NbRuAl$_2$ [P4/mmm]; r2SCAN; D(E) averaged from about 0.4 eV below to about 0.4 eV above E$_F$ 0.547 states/eV per atom